Task: estimate the r2SCAN result for tetragonal Lu$_{2}$IrO$_{6}$ (P4$_{2}$/mnm).
Answer: bulk modulus 181 GPa

Q: What does r2SCAN give for tetragonal TaZn$_{2}$Ga (P4/mmm)?
A: The bulk modulus is 148 GPa.

Task: estimate the r²SCAN+rVV10 result for Ir4Si3As2Te3 (P-1).
Answer: bulk modulus 156 GPa

Q: What does r²SCAN+rVV10 give for Ac2O2Te (I4/mmm)?
A: The bulk modulus is 68 GPa.

Task: estimate the r²SCAN+rVV10 result for Ba2La8Al2Sb2O3 (I4/mmm).
Answer: bulk modulus 59 GPa

Q: What does PBEsol give for orthorhombic Ta$_{3}$N$_{5}$?
A: The bulk modulus is 255 GPa.

Q: What does r2SCAN give for orthorhombic Mo$_{4}$TlB$_{4}$ (Immm)?
A: The bulk modulus is 173 GPa.

Q: What does r2SCAN give for monoclinic Cs$_{2}$BaSiO$_{4}$ (C2/m)?
A: The bulk modulus is 43 GPa.

Q: What does r2SCAN give for Mg4Rh7As6 (Im-3m)?
A: The bulk modulus is 149 GPa.

Q: What does r2SCAN give for ZrCu2Si2 (I4/mmm)?
A: The bulk modulus is 155 GPa.

Q: What does r2SCAN give for monoclinic Ni$_{2}$SiAs (P2$_{1}$/m)?
A: The bulk modulus is 151 GPa.

Task: estimate the r2SCAN result for triclinic Fe$_{3}$CuAl$_{4}$ (P1).
Answer: bulk modulus 123 GPa